Task: estimate the r2SCAN + T-matrix and Boltzmann transport result for a Mn-for-Zn substitution (MnZn) in rhombohedral ZnInGaO<sub>4</sub> (R3m) (ordered model, charge +3, 2 unpaired electrons, no free-carrier scattering, 1e20 defects/cm³) (remark: this method missed its lab check on dopants that give free carriers; the defect's scattering is probably a little low; leaves out scattering by the defect's spin or reorientation; the real, disordered material conducts heat much less well).
Answer: mean defect-induced phonon scattering rate at 0.5 THz 0.12 ns⁻¹, mean defect-induced phonon scattering rate at 1 THz 3.2 ns⁻¹, mean defect-induced phonon scattering rate at 1.5 THz 36 ns⁻¹, mean defect-induced phonon scattering rate at 2 THz 190 ns⁻¹, mean defect-induced phonon scattering rate at 3 THz 99 ns⁻¹ and mean defect-induced phonon scattering rate at 4 THz 130 ns⁻¹